Compound & Symmetry & Theory & Result & measured \\
\hline
K₂Cu₂(SeO₃)₃ & No. 14 & r2SCAN+U & largest local moment 0.71 μB; μ_0M 0.00 T; min(E_non-FM) − E_FM -18 meV per magnetic atom & - \\
Hg₂Cd & No. 58 & r2SCAN & mean atomic volume 24.2 Å^3/atom & - \\
Rh₃Sn₂Sb & No. 189 & PBEsol & density 9.61 g cm⁻³; signed distance to the hull of all other phases (positive above) 91 meV/atom; total DOS at the Fermi energy 0.52 per eV per atom & - \\
CdTiO3 & Pnma & r2SCAN & modulus of rigidity (G) 98 GPa; E-modulus 255 GPa & shear modulus = 98 GPa (perovskite, isotropic aggregate) \\